Calculated properties

Formula, Symmetry, Case, Functional, Remark, Result
low quartz (silicon dioxide), -, "interstitial Ag, charge +2, spin 1/2, about C2 symmetry, nucleus: O with 2 Si at 1.63 to 1.66 Å and 1 Ag at 2.50 Å, 2.5 Å from the atom with the most spin, mean of 2 alike", r²SCAN on HSE06 geometries, in a test radical the isotropic part was over 25% off the all-electron value, isotropic part of the ¹⁷O hyperfine tensor -15.5 MHz; uniaxial hyperfine constant b of the oxygen-17 nucleus (A∥ = a + 2b) -5.36 MHz
monoclinic HfO2, P21/c, "interstitial Fe, charge +2, spin 2, about Ci symmetry, nucleus: O with 4 Hf at 2.17 to 2.28 Å, 2.57 Å from the atom with the most spin, mean of 2 alike", PBEsol on HSE06 geometries, -, isotropic part of the ¹⁷O hyperfine tensor -4.59 MHz; uniaxial hyperfine constant b of the oxygen-17 nucleus (A∥ = a + 2b) -1.82 MHz; Voronoi spin population of the atom 0.037 electrons